clean m-HfO2(001), Cl atom (bonded to Ta, and to 2 Hf of the surface) of intact adsorbed TaCl5, coverage 0.95 per nm² by r2SCAN ΔSCF on r2SCAN+rVV10 geometries (remark: not checked against measurements; the surface is metastable, as it has a lower form; at best metastable, as a reacted form is lower) -> Cl 2p3/2 chemical shift referenced to gas-phase TaCl5, mean of 5 Cl bonded to Ta -0.87 eV, initial-state contribution to the Cl 2p3/2 core-level shift relative to Cl bonded to Ta in gaseous TaCl5, a mean over 5 such atoms 0.28 eV, ΔBE_final(Cl 2p3/2) vs. Cl bonded to Ta in gas-phase TaCl5, averaged over 5 atoms of this kind -1.15 eV